formula & symmetry & case & method & remark & γ_surf [J/m2] \\
\hline
Cd2OSe(100) & Cmc21, no. 36 & 3.7 Å thick film & DFT-LDA & doubtful: it includes the strain energy of another functional's geometry & 0.5 \\
Cr3Mn4(101) & I4/mmm, no. 139 & 8.2 Å thick film & MEAM (force field) & - & 2.0 \\
AlS2Sn(100) & I4/mcm, no. 140 & 11.7 Å thick film & DFT (PBEsol) & - & 0.2 \\
YbVO4 & I41/amd & (100) surface, 10.5 Å film & DFT (r2SCAN) & doubtful: the reference from which the result counts may be unsound & 0.4 \\
Pb2SeTe(100) & Pmn21, no. 31 & 4.5 Å thick film & DFT (r2SCAN) & - & 0.2 \\
Hf3In3Zr(0001) & P63/m, no. 176 & 5.0 Å thick film & DFT (r2SCAN) & - & 1.3 \\
Ba8Ca & I4/mmm & (100) surface, 6.4 Å film & hybrid DFT (HSE06) & doubtful: it includes the strain energy of another functional's geometry & 0.4 \\
ZrCuSi & Pnma & (001) surface, 7.2 Å film & hybrid DFT (HSE06) & doubtful: it includes the strain energy of another functional's geometry & 2.4 \\